Simulation summary

Within LDA, Ti3Ga5 (Pmmm) is found to have a volume of 15 Å³/atom.

Within r2SCAN, Ca$_{2}$PbS$_{3}$ (P$\bar{3}$m1) is found to have an electron effective mass of 0.36 m_e.